transition-state theory on HSE06-D3(BJ)//r2SCAN+rVV10 with a ωB97M-V cluster correction predicts that the reaction Si-H* + ZrCl4 → Si-Cl* + ZrHCl3 (ligand's swap with surface hydrogen) on Si(100)-(2×1) with a monolayer of hydrogen (one H on every dimerized Si) (1.18 nm² cell) (remark: not checked against measurements; the products lie above the transition state) has a lg(r/s⁻¹) per vacant site for reaction from the gas phase at 100 °C and 1 Torr of -7.5, a lg(r/s⁻¹) per vacant site for reaction from the gas phase at 200 °C and 1 Torr of -5.8, a lg(r/s⁻¹) per vacant site for reaction from the gas phase at 300 °C and 1 Torr of -4.6, a lg(r/s⁻¹) per vacant site for reaction from the gas phase at 400 °C and 1 Torr of -3.8, a decadic logarithm of the unimolecular rate constant (s⁻¹) for reaction of the adsorbed complex at 100 °C of -3.7 and a decadic logarithm of the unimolecular rate constant (s⁻¹) for reaction of the adsorbed complex at 200 °C of -0.4. transition-state theory on RPBE//r2SCAN+rVV10 gives the etch step (*O)3SiCl + Cl2(g) → (*O)2SiCl2 + *OCl (Cl2 breaking the Si-O back bond) on α-cristobalite SiO2(101) surface with 4.9 single silanols/nm² (1.63 nm² cell) (remark: r2SCAN+rVV10 missed its lab check on barriers; a lower path may exist) a log10 of the rate of passage through the TS in s⁻¹ per free site from the gas-phase reactant at 1 Torr and 25 °C of -52.5, a log10 of the rate of passage through the TS in s⁻¹ per free site from the gas-phase reactant at 1 Torr and 250 °C of -29.2 and a log10 of the rate of passage through the TS in s⁻¹ per free site from the gas-phase reactant at 1 Torr and 600 °C of -16.7.